Calculations on orthorhombic Ba₃SiO₃ (space group Cmcm) with r2SCAN meta-GGA yield a density of 5.28 g/cm³ and a cohesive energy of 5.27 eV/atom. With r²SCAN+D4 with independent particles and HSE06's gap, at 589 nm, we obtain for monoclinic YTeI (space group C2/m) (gap: HSE06, wavelength: 589, thickness: 500) a refractive index at 589 nm of 2.82 and a birefringence at 589 nm of 0.486. Calculations on orthorhombic Cu₂BaO₃ (space group Fddd) with r2SCAN meta-GGA yield a density of 6.02 g/cm³ and a cohesive energy of 4.52 eV/atom. Calculations on DyNi4B4 (space group P42/nmc) with DFT (PBE) (remark: 4f levels left out) yield a calculated band gap of 0.0 eV. Calculations on K3Cu3As2 (space group R-3m) with r²SCAN+rVV10 yield a bulk modulus of 30 GPa. Calculations on tetragonal Pt₄Pd₄Hf (space group I4/mmm) with r2SCAN meta-GGA yield a volume of 16 Å³/atom. Calculations on low-cristobalite AlPO₄ (space group C222₁) with DFT (PBE) yield a calculated least direct gap of 5.47 eV. Calculations on monoclinic WV₂O₈ (space group Cm) with r2SCAN meta-GGA yield a density of 4.82 g/cm³, an energy above competing phases of 62 meV/atom and a cohesive energy of 5.99 eV/atom. With HSE06 hybrid DFT, we obtain for tetragonal TaCu₂LiSe₄ (space group P4̄2m) a volume of 26 Å³/atom. Calculations on tetragonal PtCo₂Mg₄O₈ (space group I4/mmm) with r²SCAN+U yield a lead of parallel spins over the best other order of -82 meV per magnetic atom. Calculations on orthorhombic BaO₂H₂ (space group Pnma) with r2SCAN meta-GGA yield an energy of formation of -1.9 eV/atom. Experiment gives BaO2H2 (phase not stated) a formation enthalpy of -945 kJ/mol (298 K). With r2SCAN meta-GGA, we obtain for LiAgFe2Te4 (space group Pm) a calculated band gap of 0.6 eV. Calculations on monoclinic HfHg₂F₆ (space group C2/c) with HSE06 hybrid DFT yield a calculated band gap of 3.2 eV. Calculations on monoclinic (H₃O)Cs₃(SO₄)₂·H₂O (space group Cm) with r2SCAN meta-GGA yield a density of 3.04 g/cm³, an energy above competing phases of 29 meV/atom and a cohesive energy of 3.99 eV/atom. With r²SCAN+U, we obtain for orthorhombic FeNaF₃ (space group Cmcm) an energy of formation of -2.7 eV/atom. Calculations on orthorhombic Ga₂SeS₂ (space group Imm2) (gap: HSE06, wavelength: 589, thickness: 500) with r²SCAN+rVV10 yield a calculated Kane energy of the transition across the least direct gap of 0.77 eV.